First-principles data

Compound, Space group, System, Functional, Remark, Total spin magnetic moment of the cell [μB], Maximum spin magnetic moment on a single atom [μB]
CuF3, -, "Br substitutional on F in a sheet, 1 in 24", r2SCAN+D4, -, 16, 1.202
cubic Sr2FeNbO6, "Fm-3m, cubic", "Zn substitutional on Fe, 1 in 4", vdW-DF-cx+U, "not the ground state; doubtful: the moment doesn't fit the electron count, so bands are partly filled on this k-mesh", 14.11, 4.174
trigonal ScGa2Al3N6, "P3m1, trigonal", "O substitutional on N (site 4 of 6), 1 in 18", OFR2, -, 0.920, 0.155
monoclinic Bi2Sb2Se3Te3, "C2/m, monoclinic", "neutral vacant Sb site, 30-atom cell", rMS-RPBEl, "doubtful: the moment doesn't fit the electron count, so bands are partly filled on this k-mesh", 0.702, 0.059
monoclinic NiC2N2S2, "C2/m, monoclinic", "neutral N on the S site, 42-atom cell", r2SCAN+rVV10, -, 11, 1.492
hexagonal RbSnBi, "P63mc, hexagonal", "Ga substitutional on Sn, 1 in 8", AM05, doubtful, 0.096, 0.043
orthorhombic ZrSSe, "Pmn21, orthorhombic", "neutral vacant S site (site 2 of 2), 24-atom cell", DFT (r2SCAN), "doubtful: the moment doesn't fit the electron count, so bands are partly filled on this k-mesh", 1.757, 0.259
half-Heusler TiPtGe, F-43m, "Mo substituting for Ge, 1 in 8", r2SCAN+rVV10, -, 2, 1.155